DFT results

Q: What does DD-PBE0 on HSE06 geometries give for Na on Mg's site next to interstitial H in MgO in Fm-3m (charge -1, spin 1/2, about C3v symmetry, nucleus: Mg with 1 H at 1.86 Å and 6 O at 2.09 to 2.19 Å, 1.86 Å from the atom with the most spin, mean of 3 alike) (remark: this charge is never the stable one; the sign means little, as η is near 1)?
A: The ²⁵Mg quadrupolar coupling constant C$_{Q}$ is -1.45 MHz.